Calculated properties

formula, symmetry, system, theory, remark, result
non-crystalline HfO₂ carrying 6.7 OH per nm² of surface, -, "surface Hf atom (bonded to 6 O, and to I of the adsorbate; 3.3 Å below the adsorbate-free surface's top heavy atom) beside intact adsorbed EtI, adsorbate coverage of 0.84 per nm²", PBEsol ΔSCF on r2SCAN+rVV10 geometries, "its lab check passed, but had no case like this; one small patch, and a learned potential made the glass; less sure for a transition metal in a compound", Hf 4f7/2 core-level shift with respect to the substrate line 0.21 eV
amorphous InGaZnO₄ (a-InGaZnO₄), -, "In atom (bonded to 5 O; 2.95 Å from the defect) at an O vacancy holding two H (charge 0; as one H on metal and a hydroxyl; the missing O was bonded to 3 In; nearest metals In at 2.0 Å, In at 2.1 Å, In at 2.3 Å, Zn at 3.0 Å and Zn at 3.2 Å)", r2SCAN meta-GGA, not checked against measurements; a learned potential made the glass; it may ionize in a larger cell; includes a lasting rearrangement of the glass; with the core hole its sign may differ, In 1s BE shift (initial state only) vs. mean In BE of the defect-free film -0.01 eV; initial-state indium 1s core-electron binding energy minus that of the same atom without the defect 0.17 eV
oxygen monovacancy in the near-interface region of nitrogen-incorporated SiO₂ on the 4H-SiC polar faces, -, "Si-face 4H-SiC(0001) with nitrided SiO₂, site bonded to 2 Si in the amorphous SiO₂, 3.9 Å from interface 1", HISS, one site in one model; one charge is only metastable; the same calculation in HSE06 missed its lab check, 0/-1 trap level above the valence band edge of 4H-SiC 3.80 eV
"Si(100)-(2×1), with one OH and one H on each dimer, and every OH on the same side of the row", -, "O atom (in C3H6O2; bonded to C, and to Si of the surface) of reacted EtCOOH (inserted into a surface Si-Si bond), coverage 0.85 per nm²", HSE06 ΔSCF on r2SCAN+rVV10 geometries, other products may be lower, "O 1s binding energy (referenced to the vacuum level of the adsorbate-free surface, calibrated to one measured line) 536.31 eV"
gaseous Mo(Me-amd)2, -, "name: bis(N,N'-dimethylacetamidinato)molybdenum", r2SCAN-D4//ωB97X-D3(BJ), not checked against measurements; the ion is at best metastable, "electron affinity (adiabatic, anion rearranged) -0.41 eV; VDE of the anion after isomerisation 1.17 eV"
graphite(0001) surface, -, "one impact of a neutral 36 eV Ar atom, incident along the normal, on a line that passes 0.08 Å from C at the top and 1.36 Å from C at the top, slab at 0 K, at the moment of the greatest force on the projectile", r2SCAN+rVV10 on r2SCAN geometries, "not checked against measurements; one trajectory, not a mean", potential energy change ΔE_pot from the resting slab and far-off projectile 18.15 eV
Ru(0001) with a quarter monolayer of atomic oxygen adsorbed at hcp hollows in a (2×2) arrangement, -, "intact adsorbed HfBr4, adsorbate coverage of 0.99 per nm²", r2SCAN on r2SCAN+rVV10 geometries, "partly dissociated, with a bond stretched by over 18%; a bond of the surface opens", work function after adsorption 5.33 eV
amorphous indium-zinc oxide (1:1 In:Zn), -, "O atom (neighbours Zn at 1.95 Å (which has 5 O), Zn at 2.02 Å (4 O), In at 2.16 Å (4 O), In at 2.17 Å (5 O)), quenched structure 2, no defects, broadening of 1 eV, energy axis shifted so the ZnO peak matches experiment", LAK with a full core hole on r2SCAN geometries, not checked against measurements; a learned potential made the glass, absolute height of the 1st of 3 peaks in the oxygen K-edge absorption spectrum 0.82 Mb; σ_abs at O K-edge peak 2 of 3 0.96 Mb; oxygen K-edge X-ray absorption cross section at peak 3 of 3 0.41 Mb
amorphous In-Ga-Zn-O (In:Ga:Zn = 4:1:1), -, "In atom (bonded to 4 O at 2.04 to 2.13 Å), no defects, quench #1", HSE06 on r2SCAN geometries, "such values missed their lab check, which had only other elements; a learned potential made the glass", QCC C_Q for In-115 -275 MHz
bare Mo(110), -, "C atom (in CH3; bonded to 3 H, and to 3 Mo of the surface) of reacted SiMe3(NMe2) (split into C4H12NSi (on Mo) and CH3 (on Mo)), coverage 0.89 per nm²", PBEsol ΔSCF on r2SCAN+rVV10 geometries, not checked against measurements; other products may be lower, C 1s core-level shift vs. C bound to 3 H and Si in gas-phase DMATMS after adding the work function of the adsorbate-free surface -0.66 eV
the gas-phase dissociative ionization e⁻ + HMe-amd → CH3NHC(CH3)NCH2⁺ + H + 2 e⁻, -, "parent molecule: N,N'-dimethylacetamidine", B2GP-PLYP-D3(BJ)//ωB97X-D3(BJ), this method's mean absolute error is over its lab check's limit, thermodynamic energy threshold E_thr at 0 K 9.20 eV
3C-SiC, F-43m, "Gd on C's site, charge +3, Gd relaxed off the site, no free-carrier scattering, 1e20 defects/cm³", r2SCAN + T-matrix and Boltzmann transport, this method missed its lab check on dopants that give free carriers; the defect's scattering is probably a little low; may not be converged in the phonon mesh, phonon heat conductivity at a temperature of 200 K 148 W m-1 K-1; phonon heat conductivity at a temperature of 400 K 107 W m-1 K-1; phonon heat conductivity at a temperature of 600 K 85.8 W m-1 K-1